## 3C-SiC (space group F4̄3m), nickel replacing silicon (Ni_Si), 3C polytype, charge 0, spin 1, about Cs symmetry, nucleus: C with 3 Si at 1.86 to 1.89 Å and 1 Ni at 1.95 Å, 1.95 Å from the atom with the most spin
r²SCAN on HSE06 geometries results
remark: in a test radical the isotropic part was over 25% off the all-electron value
isotropic ¹³C hyperfine coupling constant: 21.9 MHz
¹³C anisotropic hyperfine parameter b (A∥ = a + 2b): 8.06 MHz